Simulation summary

## Mg₂La₂Au₂Si₃Ge (space group C2, monoclinic)
DFT-r2SCAN results
mean distance from the Au site to its 8 nearest neighbours: 2.847 Å